Computed values

Cu₂NiBa₂ (R3̄m) by r2SCAN+rVV10 => heat of formation 0.04 eV atom⁻¹
Zr₂B (R3m) by DFT (r2SCAN) => n(Zr 4d) per atom summed over filled states 3.0, zirconium 4d band centre (filled states only, Fermi level at zero) -1.66 eV, n(B 2p) per atom summed over filled states 2.5, boron 2p band centre (filled states only, Fermi level at zero) -4.44 eV
ZnAu₈Ge₂ (C2/m) by DFT (r2SCAN) => n(Ge 4p) per atom summed over filled states 2.8, germanium 4p band centre (filled states only, Fermi level at zero) -4.15 eV
Al₂MgY₂ (Cmmm) by DFT (r2SCAN) => imaginary part of the dielectric constant due to interband transitions at 0.5 eV 28, imaginary part of the dielectric constant due to interband transitions at 0.75 eV 17, imaginary part of the dielectric constant due to interband transitions at 1 eV 21, imaginary part of the dielectric constant due to interband transitions at 1.25 eV 25, imaginary part of the dielectric constant due to interband transitions at 1.5 eV 29, imaginary part of the dielectric constant due to interband transitions at 2 eV 18
Sn₂Ir₂Sr (I4/mmm) by DFT (r2SCAN) => N(E_F) with SOC 0.28 per eV per atom
ZnCo₂Ge (Fm3̄m) by DFT (r2SCAN) => bulk modulus K 187 GPa
Sn₂SiS₄ (P2₁/m) by r2SCAN+rVV10 => energy separation between the two highest valence bands 0.32 eV
Mg₂CaSrF₈ (I4̄) by DFT (r2SCAN) => n(F 2p) per atom summed over filled states 5.8, centroid of the occupied F 2p PDOS (E_VBM = 0) -1.08 eV
LiNdP4N8 (Pnma) by DFT (r2SCAN) => electron DOS effective mass 2.9 m_e, effective density of states in the conduction band at room temperature 1.3e+20 per cm³, energy separation between the two lowest conduction bands 0.00 eV, effective hole mass 3.9 m_e, hole DOS effective mass 6.4 m_e, hole effective density of states (Nv) at room temperature 4e+20 per cm³
BiCa₃Te (Cmce) by r2SCAN+rVV10 => energy separation between the two highest valence bands 0.60 eV
C₇H₁₄O₂Cl₂ (P1) by r2SCAN+rVV10 => CBM effective mass 1.10 m_e
C₆H₆BIO₂ (P1̄) by r2SCAN+rVV10 => energy above hull (E_hull) 198 meV atom⁻¹, E_coh 5.02 eV atom⁻¹, crystallographic density D_x 2.22 g/cm3, DFT+SOC formation energy -0.411 eV atom⁻¹
Al2S2IBr (Cm) by r2SCAN+rVV10 => unsigned quadrupole coupling constant (QCC) of Br 238 MHz, highest pure quadrupole resonance frequency of bromine 120 MHz
Mg2PuIrO8 (Cmmm) by DFT (r2SCAN) => maximum integrated spin magnetization within an atomic sphere 1.31 μB
V3RhIr2 (P4/mmm) by DFT (r2SCAN) => colour parameter L* 84, a* value -1, b* coordinate in CIELAB colour space 0.00, chroma in the CIE L*a*b* colour space 2
Eu3Rh8B6 (Fmmm) by DFT (r2SCAN) => average QTAIM atomic volume of Eu 17.3 Å3, average QTAIM atomic volume of Rh 16.4 Å3, average QTAIM atomic volume of B 8.4 Å3
VK₂O₂F₃ (Pnma) by DFT (r2SCAN) => electron m* (∥ b) 8.8 m_e, electron mass parallel to the a-axis 9.8 m_e
Zn₂Ag₄Ca (I4/mmm) by DFT (r2SCAN) => imaginary part of the dielectric constant due to interband transitions at 3 eV 5.6, imaginary part of the dielectric constant due to interband transitions at 5 eV 4.0
Pu₃Br₇Cl (P3m1) by r2SCAN+rVV10 => chlorine 3p band centre (filled states only, Fermi level at zero) -5.75 eV
CaNi2GeN (Cmcm) by DFT (r2SCAN) => mean Bader charge on calcium atoms 1.44 e, mean Bader charge on nickel atoms 0.06 e, mean Bader charge on germanium atoms -0.18 e, mean Bader charge on nitrogen atoms -1.39 e
Sc6Ni2Ag (Immm) by DFT (r2SCAN) => resistivity–mean free path product along the worst axis 42.3 ×10⁻¹⁶ Ω m²
TbNiSO₇H₃ (P2₁2₁2₁) by r2SCAN+U => Curie–Weiss temperature excluding 4f moments 14 K
Cs2Cu2NpTe4 (C2/m) by r2SCAN+rVV10 => m_e* at 3° from a 1.4 m_e, electron m* (∥ b) 5.5 m_e, m_e* (3° from c*) 10 m_e
Zn₂YCa₂ (P4/mbm) by DFT (r2SCAN) => volume-normalized absorption cross section of a small nanosphere in water (400–700 nm) 26 μm²/μm³, volume-normalized absorption cross section of a small nanosphere in water (700–1350 nm) 5.5 μm²/μm³
Pt₃RhCa₂Sb₄ (P4̄m2) by DFT (r2SCAN) => heat of formation -0.75 eV atom⁻¹
Ru2RhGa3 (Cmmm) by DFT (r2SCAN) => C11 361 GPa, C12 148 GPa, C13 160 GPa, C22 362 GPa, C23 156 GPa, C33 350 GPa
BaAgGa2Si (Imm2) by DFT (r2SCAN) => imaginary part of the dielectric constant due to interband transitions at 0.5 eV 49, imaginary part of the dielectric constant due to interband transitions at 0.75 eV 34, imaginary part of the dielectric constant due to interband transitions at 1 eV 18, imaginary part of the dielectric constant due to interband transitions at 1.25 eV 19, imaginary part of the dielectric constant due to interband transitions at 1.5 eV 19, imaginary part of the dielectric constant due to interband transitions at 2 eV 19
C₂₆H₂₆Br₂O₂P₂ (P1̄) by r2SCAN+rVV10 => theoretical band gap E_g 3.48 eV
Sn₂NpLiCl₈ (P1̄) by r2SCAN+rVV10 shifted to the HSE06 gap => photon energy hν at the 1 per micron onset of direct absorption 3.88 eV, theoretical absorption onset energy minus bandgap 0.60 eV, photon energy hν at the 10 per micron onset of direct absorption 5.37 eV, direct absorption coefficient at 589 nm 0.00 per μm, ideal solar cell efficiency η (thickness L = 0.5 μm, direct absorption) 0.6 %
CrMgBi₂O₆ (P1̄) by hybrid DFT (HSE06) => largest sphere-integrated Cr moment magnitude 1.70 μB
EuK₂GeSe₅ (P2₁/c) by r2SCAN+rVV10 => average QTAIM atomic volume of K 22.2 Å3, average QTAIM atomic volume of Eu 20.2 Å3, average QTAIM atomic volume of Ge 15.5 Å3, average QTAIM atomic volume of Se 35.1 Å3
SrZn (Pm-3m) by DFT (r2SCAN) => R(450 nm) 63 %, R(550 nm) 62 %, R(633 nm) 61 %, R(650 nm) 60 %